Calculated properties

We ran r²SCAN on Zr3Cu2Zn [Fd-3m] and found that its density of states at the Fermi energy is 1.02 per eV per atom. When Al4RhCoY2 [Amm2, No. 38] is calculated with r²SCAN, the density of states at the Fermi energy is 0.64 per eV per atom. We ran r²SCAN on SnIr2La2 [Immm, No. 71] and found that its density of states at the Fermi energy is 0.72 per eV per atom. When AlAu6Mg5 [Immm, No. 71] is calculated with r²SCAN, the density of states at the Fermi energy is 0.26 per eV per atom. When cubic Laves phase Ir2Eu is calculated with r²SCAN, the density of states at the Fermi energy is 1.42 per eV per atom. We ran r²SCAN on PtCo4Zr [F-43m, No. 216] and found that its density of states at the Fermi energy is 1.17 per eV per atom. We ran r²SCAN on Ga2Au4CuSr [R-3m, No. 166] and found that its density of states at the Fermi energy is 0.34 per eV per atom. We ran r²SCAN+rVV10 on CuLa2BaS4 [Cmcm, No. 63] and found that its density of states at the Fermi energy is 0.25 per eV per atom. When BiPtTi6 [Pm-3, No. 200] is calculated with r²SCAN, the density of states at the Fermi energy is 0.69 per eV per atom. When InY6Ge2Te3 [C2/m, No. 12] is calculated with r²SCAN+rVV10, the density of states at the Fermi energy is 0.32 per eV per atom. We ran r²SCAN on TaTi2B [Cmcm, No. 63] and found that its density of states at the Fermi energy is 0.83 per eV per atom. When Au3Pd4Y [Pmma, No. 51] is calculated with r²SCAN, the density of states at the Fermi energy is 0.31 per eV per atom. We ran r²SCAN on ordered LaRh2Ge0.5Si1.5 [P-4m2, No. 115] and found that its density of states at the Fermi energy is 0.55 per eV per atom. We ran r²SCAN on type-I clathrate K4Si23 and found that its density of states at the Fermi energy is 0.37 per eV per atom. When IrNiCo2 [I-4m2, No. 119] is calculated with r²SCAN, the density of states at the Fermi energy is 0.68 per eV per atom. We ran r²SCAN+rVV10 on UMn2Na2Se6 [C2/m, No. 12] and found that its density of states at the Fermi energy is 0.18 per eV per atom. When Bi2ZnCa [I4/mmm, No. 139] is calculated with r²SCAN+rVV10, the density of states at the Fermi energy is 0.17 per eV per atom. We ran r²SCAN on Ga4Cu2RhSr [R-3m, No. 166] and found that its density of states at the Fermi energy is 0.32 per eV per atom. When Bi2MoTi6 [P-62m, No. 189] is calculated with r²SCAN, the density of states at the Fermi energy is 0.75 per eV per atom. We ran r²SCAN on Ru3MgSc4 [P4/mmm, No. 123] and found that its density of states at the Fermi energy is 0.50 per eV per atom. We ran r²SCAN on ZrCrMn [Imma] and found that its density of states at the Fermi energy is 0.86 per eV per atom. When Pt5MgScSi2 [P4/mmm, No. 123] is calculated with r²SCAN, the density of states at the Fermi energy is 0.42 per eV per atom. We ran r²SCAN on Co4YSi2 [P4_2/mnm, No. 136] and found that its density of states at the Fermi energy is 0.68 per eV per atom. We ran r²SCAN+rVV10 on HgIn3F3 [P21/m] and found that its density of states at the Fermi energy is 0.27 per eV per atom.